Simulation summary

crystal & space group & theory & result \\
\hline
rhombohedral CaGe$_{2}$As$_{2}$ & R$\bar{3}$m, no. 166 & r²SCAN & shear modulus G 43 GPa; tensile modulus 101 GPa \\
trigonal Mg$_{2}$TaO$_{4}$ & P3m1, no. 156 & r²SCAN & D$_{calc}$ 6.13 g/cm³; energy relative to competing phases 128 meV/atom; E$_{coh}$ per atom 6.12 eV per atom \\